Computed values

We ran DFT (PBEsol) on Mo at an interstitial site (Moᵢ) in cubic boron nitride (BN) (F-43m) (charge state q = 0) (remark: from a small supercell, whose images affect the defect strongly) and found that its on-site force constant of Mo (softest direction) is 66.0 eV/Å², its on-site force constant of Mo (intermediate direction) is 69.9 eV/Å² and its on-site force constant of Mo (stiffest direction) is 76.7 eV/Å².
When Mo incorporated on the In sublattice (MoIn) in wurtzite indium(III) nitride (in the q = +3 charge state) is calculated with DFT (PBEsol) (remark: from a small supercell, whose images affect the defect strongly; the host's gap nearly or wholly closes in this functional), the on-site force constant of Mo (softest direction) is 36.2 eV/Å², the on-site force constant of Mo (intermediate direction) is 37.0 eV/Å² and the on-site force constant of Mo (stiffest direction) is 37.0 eV/Å².